DFT results

| formula | symmetry | functional | remark | mixing energy relative to Co and Pd in the P63/mmc structure [meV/atom] |
|---|---|---|---|---|
| CoPd | Pmma, no. 51 | LDA | doubtful: it includes the strain energy of another functional's geometry | 77.81 |